| Compound | Space group | System | Theory | Remark | Result |
|---|---|---|---|---|---|
| low quartz (SiO2) | - | substitutional As impurity at the Si site adjacent to a substitutional P impurity at the Si site | HSE06 | shallow levels aren't counted | highest stable charge state 2 e |
| GeAsSe | Pnna | (001) surface plane, 2 Se termination above 2 As, from the bulk band edges | r²SCAN+rVV10 | - | EA 4.02 eV |
| Ba3ZnON2 | P4/mmm | substitutional Mn impurity at the Zn site | r²SCAN with HSE06 band edges | further charges may be stable | number of unpaired electrons (q = +2) 3; number of unpaired electrons (q = +1) 2; number of unpaired electrons (q = 0) 1 |
| rock salt MgO | - | As diffusing interstitially, 3+ charge state | RPA+ on r²SCAN's orbitals | this method missed its lab check | ΔEm for three-dimensional migration 2.01 eV |
| monoclinic HfO2 | P2_1/c | substitutional Sn impurity at the Hf site adjacent to a substitutional Ti impurity at the Hf site | HSE06 | - | metastable charge-state transition level (−2/−1) referenced to the VBM 4.89 eV; metastable charge-state transition level (−2/−1) under the CBM 0.80 eV; metastable charge-state transition level (−3/−2) referenced to the VBM 4.40 eV; metastable charge-state transition level (−3/−2) under the CBM 1.29 eV |
| HfTiO4 | P-1 | (010) surface plane, O termination above O and Ti, from the bulk band edges | HSE06 | - | E_vac − E_VBM 8.69 eV |
| AgZnInTe3 | Cm | (112) surface, ending in AgZnInTe3 over AgZnInTe3, from the bulk band edges | HSE06 | - | E_vac − E_VBM 5.07 eV |
| La2CuScTe5 | Cmc2_1 | (001) surface plane, a half-occupied layer of La termination above Te and La, from the bulk band edges | r²SCAN+rVV10 | - | EA 3.97 eV |